Calculated properties

At the MS-PBEl level, tetragonal CdAgRbSe₂ [#119] shows an electron band mass of 0.19 m₀.

At the HSE06 level, monoclinic PbSnO₂ [#6] (superlattice with 1/1 periodicity) shows an electron band mass of 0.30 m₀.

According to HSE06+D3(BJ), monoclinic USbAsO₆ [#8] (superlattice with 1/1 periodicity) (remark: doubtful) has an electron band mass of 5.98 m₀.

According to rMS-RPBEl, Pb2Mg2Sn2Te3Se3 [Pm] (1 + 1 superlattice) (remark: doubtful: the gap is so narrow that the bands may be inverted) has an electron band mass of 0.23 m₀.